* indium tribromide (R3̄m): r2SCAN G 3 GPa, E-modulus 9 GPa